BaPtAs2 in Cmcm, r2SCAN structure, axes c < a < b
functional: LAK
⟨vF⟩: 7.09 ×10⁵ m/s

C14 Laves phase Re2Lu, r2SCAN structure
functional: r2SCAN+SOC
⟨vF⟩: 4.28 ×10⁵ m/s

Ta2B in I4/mcm, r2SCAN structure
functional: DFT (PBEsol)
remark: the lattice has imaginary phonons at 295 K in one or more functionals
⟨vF⟩: 5.02 ×10⁵ m/s

Co6ZrGe6 in P6/mmm, r2SCAN structure
functional: hybrid DFT (HSE06)
⟨vF⟩: 5.23 ×10⁵ m/s

Ru3LuB2 in P6/mmm, r2SCAN structure
functional: DFT (r2SCAN)
⟨vF⟩: 4.64 ×10⁵ m/s

Rh2SrP2 in I4/mmm, r2SCAN structure
functional: LAK
⟨vF⟩: 5.28 ×10⁵ m/s

InBa in Cmcm, r2SCAN structure, axes c < a < b
functional: DFT (PBEsol)
⟨vF⟩: 4.72 ×10⁵ m/s

Rh3Y in P63/mmc, r2SCAN structure
functional: r2SCAN+SOC
⟨vF⟩: 3.57 ×10⁵ m/s